formula  system  functional  remark  result
m-hafnium(IV) oxide  interstitial Ru (Ru_{i}), lowest-energy configuration for each charge state  DD-r2SCAN  not checked against measurements  transition level above valence band (+1/0) 4.48 eV; pressure coefficient of the transition level's height above the valence band (+1/0) 14 meV/GPa; pressure coefficient of the transition level's depth below the conduction band (+1/0) -6 meV/GPa
3C-carborundum  Re atom occupying a Si lattice site (ReSi)  DD-RSH-CAM  spin-orbit coupling matters here, and is left out; less sure for a partly filled d or f shell  transition level above valence band (+2/+1) 0.34 eV; transition level below conduction band (+2/+1) 2.10 eV; transition level above valence band (+1/0) 2.23 eV; transition level below conduction band (+1/0) 0.22 eV